* MgWB4 (Immm): r2SCAN interband ε2 (0.5 eV) 59, interband ε2 (0.75 eV) 43, interband ε2 (1 eV) 32, interband ε2 (1.25 eV) 26, interband ε2 (1.5 eV) 21, interband ε2 (2 eV) 9.2
* Ca3Au4Al7 (C2/m): r2SCAN interband ε2 (3 eV) 10, interband ε2 (5 eV) 5.2
* NiCu4Al5 (C2/m): r2SCAN interband ε2 (3 eV) 19, interband ε2 (5 eV) 7.0
* TaCu5Au4 (P4/mmm): r2SCAN interband ε2 (3 eV) 11, interband ε2 (5 eV) 6.8